Calculated properties

At the hybrid DFT (HSE06) level, Y₂Fe₂CSi₂ [C2/m, monoclinic] (at 1.5 GPa) (remark: without LO-TO splitting) shows a top zone-centre optical mode of 855 cm-1.
At the rVV10 level, Cu₂CrS₄ [I4̄2m, tetragonal] (at 4 GPa) shows a calculated E_g (direct) of 0.617 eV.
According to DFT (PBEsol), CsYBiH [P3m1, trigonal] has an incompressibility of 16 GPa.
According to DFT (LDA), epsilon-In₂S₃ has a relative total energy (C2/m phase taken as zero) of -19.68 meV/atom.
According to DFT (r2SCAN), CoMo3 [C2/m] has a net magnetization of 0.54 μB per atom.
According to MS0, SrMgAl₂Ge₂ [P3̄m1, trigonal] has a mean density of states in a window of roughly ±0.2 eV centred on E_F of 0.281 states/eV per atom.
Experimentally, HfRh (phase not stated) has a formation enthalpy of -191.6 kJ/mol, or -0.9929 eV/atom (standard enthalpy, calorimetry at 1400 K, high-temperature mixing calorimetry). According to hybrid DFT (HSE06), HfRh [Pmma, orthorhombic] has an E_form of -1.00 eV atom⁻¹.
According to DFT (r2SCAN), YPdAu₄ [R3m, rhombohedral] has a lowest optical phonon frequency at Γ (imaginary shown as negative) of 13.98 cm-1.
According to hybrid DFT (HSE06), Ti₂AgAl₃ [Cmmm, orthorhombic] (-1.5% biaxial strain in the (010) plane) has a mean density of states in a window of roughly ±0.2 eV centred on E_F of 0.278 states/eV per atom, a strain energy per atom of 5.069 meV/atom and a ⟨σ_∥⟩ (tension positive) of -3.451 GPa.
At the DFT (LDA) level, ZrTiTe₄ [P2/m, monoclinic] shows a lowest optical phonon frequency at Γ (imaginary shown as negative) of 83.76 cm-1.
According to PET-OMat-S (machine-learned potential), CaHfCu2 [P4/mmm] has an E_form of -0.09 eV atom⁻¹.
According to DFT (r2SCAN), BaLaRuO₄ [I4mm, tetragonal] has a mean density of states in a window of roughly ±0.2 eV centred on E_F of 0.276 states/eV per atom, an electron spin polarization in an energy window around E_F of -91.37 % and a largest on-site spin moment of 0.659 μ_B.
According to DFT (LDA), Cs2SrSn2Se2S2 [C2/m] has an E_form of -1.17 eV atom⁻¹.
At the rev-vdW-DF2 level, Te₂As₂Se [R3̄m, rhombohedral] (remark: doubtful: the gap is so narrow that the bands may be inverted) shows an average electron effective mass of 0.07 m0.
At the DFT (LDA) level, CdCo3Ge2 [P6/mmm] shows a mean density of states in a window of roughly ±0.2 eV centred on E_F of 1.011 states/eV per atom and a largest on-site spin moment of 0.123 μ_B.
According to DFT (PBEsol), Mn₂Fe₂InGa₃ [Fmmm, orthorhombic] (remark: not the ground state) has a mean density of states in a window of roughly ±0.4 eV centred on E_F of 0.756 states/eV per atom, an electron spin polarization in an energy window around E_F of -50.43 %, a modulus of rigidity (Hill average) of 66.01 GPa, an E_VRH of 171.3 GPa, a max. Γ phonon freq. (computed cell) of 298.1 cm-1 and a largest on-site spin moment of 2.605 μ_B.
At the DFT (PBEsol) level, Ti₃N [Cmmm, orthorhombic] shows a lowest optical phonon frequency at Γ (imaginary shown as negative) of 183.2 cm-1, an e-ph coupling constant of 0.314 and an average distance an electron travels between collisions at room temperature of 5.610 nm.
At the DFT (PBEsol) level, InAu2ZnGa [P3m1] shows an average volume per atom of 19.6 Å³/atom.
According to PET-OMat-S (machine-learned potential), Pd₂Cd₃ [P3̄m1, trigonal] has an average volume per atom of 20.4 Å³/atom.
In experiments on unstrained SrCl2 (Fm-3m), the band gap is 7.5 eV. According to evGW0@r2SCAN, cubic SrCl₂ (-2.4% uniaxial strain along [110]) has a calculated E_g (direct) of 8.571 eV.
According to MN15, LiHSe [Cc, monoclinic] (+1.6% uniaxial strain along [001], other dimensions held) has a calculated E_g of 4.98 eV.
At the PET-OMAD-S (machine-learned potential) level, PtAgGa₆ [P6̄m2, hexagonal] (remark: doubtful: it relaxed to a cell whose proportions differ from the given one's by over 8%) shows an average volume per atom of 16.6 Å³/atom.
At the PET-OMat-S (machine-learned potential) level, HgMn3S2Te2 [Cm] (remark: doubtful) shows an E_form of -0.26 eV atom⁻¹.
At the r2SCAN+D3(BJ)-ATM level, KAgTiF₆ [P312, trigonal] (remark: without LO-TO splitting) shows a top zone-centre optical mode of 593 cm-1.